First-principles data

transition-state theory on optB88-vdW//r2SCAN+rVV10 run on W (110), bare, reaction MoCl5 → MoCl4* + Cl* at a full inhibitor layer of aniline (bound by aniline → C6H6N* + ½ H2; 2.7 per nm²), surface cell area 1.48 nm², p = 10 Pa (remark: not checked against measurements; from a constrained structure, not a true saddle; its electronic state is in doubt; other bonds change too; the inhibitors move aside, over an unknown barrier; with estimated vibrations) finished: log10 of the backward rate constant (s⁻¹) at 400 °C = 12.4
transition-state theory on rev-vdW-DF2//r2SCAN+rVV10 run on Mo (110), bare, reaction MoF6 → MoF4* + F* + F* at a full inhibitor layer of acetylacetone (enol) (bound by Hacac → C5H7O2* + ½ H2; 3.3 per nm²), surface cell area 1.54 nm², p = 10 Pa (remark: not checked against measurements; each molecule is taken to wait as the bound ion; the inhibitors move aside, over an unknown barrier; with estimated vibrations) finished: log10 of the backward rate constant (s⁻¹) at 400 °C = 9.7
transition-state theory on r2SCAN+rVV10 run on Ru (101̄0), bare, reaction Ru(EtCp)2 → C14H17Ru* + H* (by C-H scission; Ru(EtCp)2 = bis(ethylcyclopentadienyl)ruthenium), surface cell area 0.92 nm², p = 10 Pa (remark: this method missed its lab check on sticking probabilities; crowded by its periodic images; its electronic state is in doubt; r2SCAN+rVV10's magnetism here may be an artefact) finished: log10 of the backward rate constant (s⁻¹) at 250 °C = 6.4, log10 of the reaction probability per surface collision at 250 °C = 0.0
transition-state theory on r2SCAN+rVV10 run on clean TiN(100), reaction [C6H5S]* + Mo(CO)6 → [C6H5S]Mo(CO)5* + CO at a full inhibitor layer of benzenethiol (bound by PhSH → C6H5S* + ½ H2; 2.8 per nm²), surface cell area 1.78 nm², p = 10 Pa (remark: not checked against measurements; an unconfirmed saddle; with estimated vibrations) finished: log10 of the backward rate constant (s⁻¹) at 250 °C = 6.5, log10 of the reaction probability per surface collision at 250 °C = -12.4
transition-state theory on r2SCAN+rVV10 run on bare C54-TiSi2(001), reaction Ru(acac)3 → C15H20O6Ru* + H* (by C-H scission; Ru(acac)3 = tris(acetylacetonato)ruthenium), 1.57 nm² cell, gas at 10 Pa (remark: this method missed its lab check on sticking probabilities; crowded by its periodic images; other bonds change too; the slab has a lower form) finished: log10 of the backward rate constant (s⁻¹) at 250 °C = 12.2, log10 of the reaction probability per surface collision at 250 °C = 0.0
transition-state theory on r2SCAN+rVV10 run on amorphous HfO₂ with 6.7 OH per 100 Å² of surface, reaction [C2H5O]* + Hf(NEtMe)4 → NEtMe* + [C2H5O]Hf(NEtMe)3 (Hf(NEtMe)4 = tetrakis(ethylmethylamido)hafnium) at a full inhibitor layer of ethanol (bound by EtOH + OH* → C2H5O* + H2O; 5.9 per nm²), less one molecule per cell,, surface cell area 1.19 nm², p = 10 Pa (remark: not checked against measurements; from a constrained structure, not a true saddle; one patch of a glass that a learned potential made; with estimated vibrations) finished: log10 of the backward rate constant (s⁻¹) at 250 °C = -1.6, log10 of the reaction probability per surface collision at 250 °C = -19.7
transition-state theory on optB88-vdW//r2SCAN+rVV10 run on Cu (100), bare, reaction [C4H9S]* + Hf(NMe2)4 → NMe2* + [C4H9S]Hf(NMe2)3* (Hf(NMe2)4 = tetrakis(dimethylamido)hafnium) at a full inhibitor layer of butanethiol (bound by BuSH → C4H9S* + ½ H2; 5.9 per nm²), surface cell area 1.01 nm², p = 10 Pa (remark: not checked against measurements; a higher saddle may lie on the way; a product has no bond to the surface, and might desorb; a surface atom is drawn up, over an unknown barrier; an inhibitor lifts off the surface, over an unknown barrier; from a constrained structure, not a true saddle; includes a rearrangement of the surface; the top may be a constrained point on the way into the layer; with estimated vibrations) finished: log10 of the backward rate constant (s⁻¹) at 250 °C = 7.9
transition-state theory on r2SCAN+rVV10 run on Cl-terminated Si(100)-(2×1), one Cl per surface dimer atom, reaction Cl* + Hf(NEtMe)4 → NEtMe* + HfCl(NEtMe)3 (Hf(NEtMe)4 = tetrakis(ethylmethylamido)hafnium), surface cell area 1.18 nm², p = 10 Pa (remark: this method missed its lab check on sticking probabilities; a lower path may exist) finished: log10 of the backward rate constant (s⁻¹) at 250 °C = 10.6, log10 of the reaction probability per surface collision at 250 °C = -15.7
transition-state theory on r2SCAN+rVV10 run on Rh (111), bare, reaction Ru(EtCp)2 → Ru(EtCp)* + EtCp* (Ru(EtCp)2 = bis(ethylcyclopentadienyl)ruthenium), surface cell area 0.99 nm², p = 10 Pa (remark: this method missed its lab check on sticking probabilities; a higher saddle may lie on the way; crowded by its periodic images; r2SCAN+rVV10's magnetism here may be an artefact) finished: log10 of the backward rate constant (s⁻¹) at 250 °C = 3.9, log10 of the reaction probability per surface collision at 250 °C = 0.0
transition-state theory on HSE06-D3(BJ)//r2SCAN+rVV10 run on OH-covered wurtzite CoO(0001) (5.7 bridging OH/nm²) as a model for the native oxide on Co, reaction [C4H9S]* + MoCl5 → Cl* + [C4H9S]MoCl4 at a full inhibitor layer of butanethiol (bound by BuSH + OH* → C4H9S* + H2O; 5.7 per nm²), surface cell area 1.40 nm², p = 10 Pa (remark: not checked against measurements; from a constrained structure, not a true saddle; in the adsorbed product the ligand only bridges to the surface; its electronic state is in doubt; other bonds change too; the top may be a constrained point on the way into the layer; with estimated vibrations) finished: log10 of the backward rate constant (s⁻¹) at 400 °C = 6.1
transition-state theory on optB88-vdW//r2SCAN+rVV10 run on GaN(0001), with OH on three in four of the top Ga atoms and H2O on the rest, reaction O-H* + HfCl4 → O-HfCl3* + HCl, 1.05 nm² cell, gas at 10 Pa (remark: r2SCAN+rVV10 missed its lab check on sticking probabilities; a lower path may exist; other bonds change too; the polar slab has an unscreened field; the slab has a lower form) finished: log10 of the backward rate constant (s⁻¹) at 250 °C = 6.8, log10 of the reaction probability per surface collision at 250 °C = 0.0
transition-state theory on r2SCAN+rVV10 run on disordered RuO₂/Ru(0001) with 3.8 OH nm⁻², a stand-in for ruthenium's native oxide, reaction C4H9S* + H2 → BuSH + H* at a full inhibitor layer of butanethiol (bound by BuSH + OH* → C4H9S* + H2O; 3.8 per nm²), surface cell area 1.57 nm², p = 10 Pa (remark: this method missed its lab check on layers' densities and losses; a structure isn't fully relaxed; its electronic state is in doubt; one patch of a glass that a learned potential made; other bonds change too) finished: log10 of the backward rate constant (s⁻¹) at 250 °C = 2.7, EA (Arrhenius) for volatile product desorption at 250 °C = 1.89 eV, log10 of the prefactor of desorption of the gaseous product in s⁻¹ at 250 °C = 19.2, decadic logarithm of the rate constant for release of the gaseous product from the surface in s⁻¹ at 250 °C = 1.0
transition-state theory on optB88-vdW//r2SCAN+rVV10 run on ZnO(0001) (wurtzite, hydroxylated, bridging OH 5.6/nm²), reaction MoF6 → MoF5* + F*, surface cell area 1.08 nm², p = 10 Pa (remark: r2SCAN+rVV10 missed its lab check on sticking probabilities; other bonds change too; the polar slab has an unscreened field) finished: log10 of the backward rate constant (s⁻¹) at 250 °C = 8.3
transition-state theory on HSE06-D3(BJ)//r2SCAN+rVV10 run on bare a-Al₂O₃, reaction RuCp2 → Ru(C5H5)* + C5H5* (RuCp2 = bis(cyclopentadienyl)ruthenium), surface cell area 1.11 nm², p = 10 Pa (remark: r2SCAN+rVV10 missed its lab check on sticking probabilities; a lower path may exist; one patch of a glass that a learned potential made) finished: log10 of the backward rate constant (s⁻¹) at 250 °C = 2.2
transition-state theory on r2SCAN+rVV10 run on amorphous InGaZnO₄ with 6.9 OH per 100 Å² of surface, reaction O-H* + Hf(OtBu)4 → O-Hf(OtBu)3* + tBuOH (Hf(OtBu)4 = tetrakis(tert-butoxo)hafnium), surface cell area 2.33 nm², p = 10 Pa (remark: this method missed its lab check on sticking probabilities; one patch of a glass that a learned potential made; the slab has a lower form) finished: log10 of the backward rate constant (s⁻¹) at 250 °C = 12.8, log10 of the reaction probability per surface collision at 250 °C = 0.0
transition-state theory on HSE06-D3(BJ)//r2SCAN+rVV10 run on methylated amorphous SiO2 (a model of SiOCH), with 2.8 Si-CH3 and 1.4 OH per nm², carrying the product of O-H* + Mo(NMe2)4 → O-Mo(NMe2)3* + HNMe2, reaction Mo(NMe2)3* + H2 → MoH(NMe2)2* + HNMe2, surface cell area 1.45 nm², p = 10 Pa (remark: not checked against measurements; a structure isn't fully relaxed; one patch of a glass that a learned potential made; the reference surface isn't in its lowest form; the reference surface relaxed to a lower form; the slab may have a lower form) finished: log10 of the backward rate constant (s⁻¹) at 250 °C = 3.0, EA (Arrhenius) for volatile product desorption at 250 °C = 0.66 eV, decadic logarithm of the rate constant for release of the gaseous product from the surface in s⁻¹ at 250 °C = 10.9
transition-state theory on rev-vdW-DF2//r2SCAN+rVV10 run on amorphous MoO₃ with 4.1 × 10¹⁴ OH/cm² (model of Mo native oxide), reaction Ru(EtCp)(dmpd) → RuC14H20* (in which its Ru-C bond parts; Ru(EtCp)(dmpd) = (2,4-dimethylpentadienyl)(ethylcyclopentadienyl)ruthenium), surface cell area 1.46 nm², p = 10 Pa (remark: this method missed its lab check on sticking probabilities; a spin crossing wasn't calculated; an approximate top, which may be no true saddle; its electronic state is in doubt; one patch of a glass that a learned potential made; the path was followed in a higher electronic state; with estimated vibrations) finished: log10 of the backward rate constant (s⁻¹) at 250 °C = 5.1